We ran transition-state theory on HSE06-D3(BJ)//r2SCAN+rVV10 on the reaction O-H* + HfCp2Me2 → O-Hf(C5H5)2Me* + CH4 (HfCp2Me2 = bis(cyclopentadienyl)dimethylhafnium) at a full inhibitor layer of acetic acid (bound by AcOH + OH* → C2H3O2* + H2O; 3.4 per nm²) on non-crystalline SiO₂ with 4.1 surface OH groups per square nanometer (surface cell area 1.45 nm², p = 10 Pa) (remark: not checked against measurements; one patch of a glass that a learned potential made; the slab has a lower form; with estimated vibrations) and found that its decadic logarithm of the rate coefficient in s⁻¹ for reaction out of the adsorbed state at 250 °C is -4.1.
We ran transition-state theory on HSE06-D3(BJ)//r2SCAN+rVV10 on the reaction N-H* + Ru(EtCp)(dmpd) → N-Ru(dmpd)* + EtCpH (Ru(EtCp)(dmpd) = (2,4-dimethylpentadienyl)(ethylcyclopentadienyl)ruthenium) at a full inhibitor layer of acetic acid (bound by AcOH + NH2* → C2H3O2* + NH3; 4.3 per nm²) on amorphous Si₃N₄ film surface with NH₂ and NH site densities of 4.3 and 4.3 nm⁻², respectively (surface cell area 1.16 nm², p = 10 Pa) (remark: not checked against measurements; a spectator ligand has slipped on or left its metal; its edge-sharing tetrahedra may be unusually reactive; one patch of a glass that a learned potential made; the slab has a lower form; with estimated vibrations) and found that its decadic logarithm of the rate coefficient in s⁻¹ for reaction out of the adsorbed state at 250 °C is -22.9.